When melt-quenched amorphous Mg0.57Si0.43O1.43 is calculated with r2SCAN (remark: a learned potential made the glass), the energy of formation per atom is -2.924 eV per atom.